Simulation summary

Compound & Space group & Theory & Result \\
\hline
Sc2CCl2 & R-3m & optB86b-vdW & computed least direct gap 1.11 eV \\
crystal of SnO grown at anion share 1 and a temperature of 250 °C, with potassium doping of 10^19.7 per cm³ & - & VASP (PBEsol with hybrid band edges) & log10 of the holes per cm³ 19.61; log10 of the compensating charge per cm³ 15.23 \\